Computed values

Formula	Symmetry	System	Theory	Remark	Result
Co2CuAu3In6	P2/m, #10	-	DFT (LDA)	doubtful	magnetic moment 0.00 μB/atom
CsInO2	P6_3/mmc, #194	-	MACE-MPA-0 (machine-learned potential)	-	atomic volume 17.6 Å³ per atom
Ba2TiSnO6	Fm-3m, #225	-	DFT-r2SCAN	-	heat of formation -2.94 eV/atom
hexagonal Ag2O	P-3m1	Hg substituting for Ag, 1 in 18	DFT-PBEsol	-	substitutional energy -0.49 eV
Hf3S5Se	P3m1, #156	S-site Te (site 5 of 5), 1 in every 20 substituted	PBE+D3(BJ)	-	substitutional energy 1.49 eV
ScTaPbGe3	C2, #5	-	DFT-r2SCAN	-	near-Fermi-level density of states (DOS, window half-width ≈ 0.4 eV) 0.388 states/eV per atom
ordered Sr0.5Ba0.5H2	P4/mmm, #123	neutral H vacancy, 24-atom simulation cell	DFT-PBE	-	mean radial displacement of the defect's first coordination shell (positive outward) -0.062 Å; largest displacement magnitude among host-lattice atoms 0.327 Å
AlVC2	P63mc	(11-20) surface, 8.2 Å film	DFT-PBEsol	-	surface energy per unit area 2.21 J/m2
cubic spinel zinc indate	-	-	DFT-PBE	-	a 9.054 Å; density 6.425 g cm⁻³; mean nearest-neighbour (NN) spacing 2.100 Å; average distance d_avg from Zn to the 4 nearest atoms 2.057 Å
WMoS4	Pmmn	sheet, 2 layers	PBE+D3(BJ)	-	cleaving energy 0.56 J/m2
ordered Sr3Mg0.5Cd0.5IrO6	R32, #155	-	DFT (LDA)	-	density 7.096 g cm⁻³; mean nearest-neighbour (NN) spacing 2.141 Å; a 9.438 Å; c 11.28 Å; average distance d_avg from Cd to the 6 nearest atoms 2.291 Å; average distance d_avg from Mg to the 6 nearest atoms 2.153 Å
Li3Ga2	R-3m, #166	-	DFT-PBE	-	near-Fermi-level density of states (DOS, window half-width ≈ 0.4 eV) 0.178 states/eV per atom
PbSnSe2	P1, #1	-	DFT-r2SCAN	-	calculated electronic gap between occupied and empty levels 0.068 eV
MoCoSi	-	(110) surface slab, thickness: approx. 8 Å, indexing: ordered cell	DFT-PBE	doubtful: the gap is so narrow that the bands may be crossed or inverted	calculated min. direct gap 0.275 eV
Ti3Mo3Al2C4	P3m1, #156	-	DFT-PBE	-	near-Fermi-level density of states (DOS, window half-width ≈ 0.4 eV) 0.436 states/eV per atom
epsilon-indium monoselenide	P-6m2, #187	two-dimensional (2D) nanosheet, 2L	DFT-HSE06	-	E_vac − E_VBM 6.05 eV